H interstitial near the a-SiO$_2$/β-Ga$_2$O$_3$(010) interface, 1.6 Å into the amorphous SiO2 from interface 2, bonded to 1 O at charge +1, bonded to 1 Ga at charge -1 by HISS (remark: one site in one model; a metastable level in HSE06; the H stays a proton, with its electrons on the stack's own atoms; its depth differs with its charge; the same calculation in HSE06 missed its lab check) → ε(0/-1) − E$_{VBM}$(β-Ga$_2$O$_3$) 3.63 eV
single O vacancy in the near-interface region of an amorphous Al$_2$O$_3$/($\bar{2}$01)-oriented β-Ga$_2$O$_3$ structure, 5.0 Å into the amorphous Al2O3 from interface 1, at a site bonded to 3 Al by HISS (remark: one site in one model; a lower structure may be missing; the same calculation in HSE06 missed its lab check) → ε(+2/0) − E$_{VBM}$(β-Ga$_2$O$_3$) 5.27 eV